Calculated properties

NbPt₆Ta₂W₃ in C2/m / v2-sregTM / density of states N(E) averaged over approximately EF ± 0.4 eV 0.660 states/eV per atom
HfP₃Y₂ in I4/mmm, neutral hafnium vacancy defect, simulation box of 30 atoms / HSE12s / density of states N(E) averaged over approximately EF ± 0.4 eV 0.122 states/eV per atom
zirconium monotelluride (ZrTe) in P-6m2 / rMS-RPBEl / density of states N(E) averaged over approximately EF ± 0.4 eV 0.248 states/eV per atom
Fe₄HfZr in F-43m, substitutional ruthenium impurity at the iron site, 1 of 16 replaced / v2-sregTM / density of states N(E) averaged over approximately EF ± 0.4 eV 0.765 states/eV per atom / spin polarization around the Fermi energy -10.36 % / total magnetization of the cell 24.63 μB / highest spin moment of any atom 1.946 μB
SiTbTi in P4/nmm, neutral silicon on the titanium site, simulation box of 24 atoms / r2SCAN+SOC (remark: doubtful) / density of states N(E) averaged over approximately EF ± 0.4 eV 0.873 states/eV per atom / total magnetization of the cell 47.13 μB / highest spin moment of any atom 5.995 μB / magnitude of the largest atomic orbital magnetic moment 0.384 μB
Sc₅Si₃ in P6₃/mcm, substitutional calcium impurity at the scandium site (8-fold site), 1 of 30 replaced / DFT (LDA) / density of states N(E) averaged over approximately EF ± 0.4 eV 0.699 states/eV per atom
Pd₆ZnZr in P4/mmm, neutral zirconium vacancy defect, simulation box of 32 atoms / DFT-HSE06 / density of states N(E) averaged over approximately EF ± 0.4 eV 0.569 states/eV per atom
Au₄Ba₂In₃Sb in P-4m2, neutral barium vacancy defect, simulation box of 30 atoms / DFT-PBEsol (remark: doubtful: it relaxed to a cell whose proportions differ from the given one's by over 8%) / density of states N(E) averaged over approximately EF ± 0.4 eV 0.509 states/eV per atom
Sc3TiN4 in Cmmm, neutral Ti vacancy, 32-atom cell / EV93 / density of states N(E) averaged over approximately EF ± 0.4 eV 0.028 states/eV per atom
Ba₄LaO₁₂Sn₃ in Im-3m, neutral oxygen vacancy defect (next to 1 Sn), simulation box of 40 atoms / DFT-PBEsol / density of states N(E) averaged over approximately EF ± 0.4 eV 0.000 states/eV per atom
Au₃Nb₁₃ in Pmmm, neutral carbon at an interstitial site, simulation box of 32 atoms / DFT-PBEsol / density of states N(E) averaged over approximately EF ± 0.4 eV 0.978 states/eV per atom
Nb6Mo5Ge in C2/m, W substituting for Mo (site 3 of 3), 1 in 10 / HISS / density of states N(E) averaged over approximately EF ± 0.4 eV 0.453 states/eV per atom